Simulation summary

GaRhZr4 (space group I422), (100) slab, film thickness 13.3 Å | hybrid DFT (HSE06) (remark: doubtful: it includes the strain energy of another functional's geometry) | surface energy: 1.90 J/m²